When C10H11BrO in P21 is calculated with r2SCAN+rVV10 shifted to the HSE06 gap, the long-wavelength index of refraction is 1.76, the optical dielectric constant is 3.09, the RI at 589 nm is 1.79, the static electronic birefringence is 0.063, the 589 nm birefringence is 0.071 and the ν_d is 30. When Li4TbY3S8 in R-3m is calculated with r2SCAN shifted to the HSE06 gap, the long-wavelength index of refraction is 2.32, the optical dielectric constant is 5.37, the RI at 589 nm is 2.43, the static electronic birefringence is 0.089, the 589 nm birefringence is 0.108 and the ν_d is 15.